Computed values

Q: What does DFT (PBEsol) give for the band of the Si-O stretch of OH bonded to Ru and Si (one mode per cell) at the reacting site after the step O-Ru(EtCp)* + N2H4 → O-Ru(NHNH2)* + EtCpH (earlier: Ru(EtCp)(dmpd) binds at O-H and loses dmpd as Hdmpd; dmpd = 2,4-dimethylpentadienyl) on low-cristobalite SiO2(101) (single-silanol coverage: 4.9 nm⁻²) (1.6 nm² per periodic cell) (remark: the product may have lower forms)?
A: The ⟨d⟩ of the stretching bonds is 1.672 Å.